Formula	Symmetry	Functional	Result
CaAu6Ga	#123	DFT (r2SCAN)	ε″ (interband, 0.5 eV) 72; ε″ (interband, 0.75 eV) 58; ε″ (interband, 1 eV) 58; ε″ (interband, 1.25 eV) 33; ε″ (interband, 1.5 eV) 22; ε″ (interband, 2 eV) 12
ScHfTa2C4	#10	DFT (r2SCAN)	ε″ (interband, 3 eV) 12; ε″ (interband, 5 eV) 13